Calculated properties

Calculations on the O-site N dopant in a-InGaZnO4 (270 K/ps quench) (charge 0, with N bonded to Ga at 1.85 Å, Zn at 2.01 Å, In at 2.17 Å, In at 2.18 Å) with r2SCAN meta-GGA (remark: a learned potential made the glass) yield a q_Bader of that N of -1.26 e.
With LC-ωPBE-D3(BJ)/SMD//B3LYP-D4, we obtain for HBr attack on an InCl2(H2O)-SbH2 cluster representing InSb with In–Sb bond rupture in aqueous medium (3 additional explicit water molecules, 1 M preassociated etchant, incoming ligand binds to the metal first) (remark: this method missed its lab check; the change with temperature is unreliable; the metal has fewer neighbors than in many solids, so may react far more easily than its film; the metal may hold too few waters; ωB97M-V's barriers on metals are below measured ones) a log₁₀(k_TST/s⁻¹) per bond (80 °C, [preassociated etchant] = 1 M) of 3.1.
With PBEsol at r2SCAN's lattice, we obtain for C on Si's site next to Mg on Si's site in beta-Si3N4 (P63/m) (charge -1, C1 symmetry, local vibrational mode: the 3rd highest of 3 found about its light atoms, mostly of atoms other than the defect's C, in a phonon gap) (remark: its lab check passed, but had no case like this; further local modes may be missing; may lie within the host's longitudinal optical band) a harmonic vibrational frequency of 774 cm-1.
Calculations on an N vacancy in the near-interface region of a SiO2/Si3N4 heterostructure (0.3 Å deep in the a-Si3N4 layer measured from interface 2, bonded to 3 Si) with HSE06 hybrid DFT (remark: one site in one model; this method missed its lab check) yield an effective correlation energy U_eff at charge state 0 of -1.26 eV.